1. single Pb atom on freestanding monolayer 1H-MoTe2 with an O_Te substitutional defect in the upper face: r²SCAN+rVV10 (remark: this method missed its lab check) binding energy (at its deepest site, against the free atom, positive if bound) 1.47 eV, energy relative to bulk Pb (at its deepest site) 1.63 eV, energy relative to an adatom on the pristine sheet (at its deepest site) -0.34 eV
2. one hafnium atom on an unsupported GaSe monolayer with one selenium vacancy on the upper side: rev-vdW-DF2 on r²SCAN+rVV10 geometries (remark: the same calculation in r2SCAN+rVV10 missed its lab check; a lower state that displaces an atom of the sheet isn't counted) binding energy (at its deepest site, against the free atom, positive if bound) 4.83 eV, energy relative to an adatom on the pristine sheet (at its deepest site) -3.80 eV
3. NiAl (#221), silicon–oxygen pair, where silicon replaces aluminum and oxygen is displaced from the center of a vacant nickel site,, structure type: CsCl, supercell size: 108 sites: PBEsol on rescaled r²SCAN geometries (remark: not checked against measurements; may include binding to the vacancy beside O) binding energy (of the most stable configuration found, positive if they attract) 0.053 eV
4. Mo (Im-3m), Cu-Cu pair (Cu on Mo's site), 108-site supercell: r2SCAN meta-GGA (remark: this method missed its lab check on indium's pairs in Cu and Ag) binding energy (of the most stable configuration found, positive if they attract) 0.235 eV